{"compound": "W at the Σ7 (321)[-111] symmetric tilt grain boundary in bcc Mo", "system": "substituting for Mo 3.6 Å from the boundary plane, one solute atom per 0.93 nm²", "method": "r²SCAN", "remark": "this method missed its lab check", "solute binding energy relative to a substitutional site in bulk Mo, negative if bound [eV]": 0.03}